Compound & Space group & Method & Remark & Heaviest principal electron mass [m_e] & Effective hole mass m_h* along the direction of largest mass [m_e] \\
\hline
Mg10ZnO10(OH)F & R-3m & r²SCAN+rVV10 & or more & 50 & 50 \\
Mg9Zn2O10(OH)F & R-3m & r²SCAN+rVV10 & or more & 50 & 50 \\